Simulation summary

Calculations on Zr substituting for Y in MgYRh in P31m (1 in 9) with PBEsol yield a substitutional energy of 0.5 eV.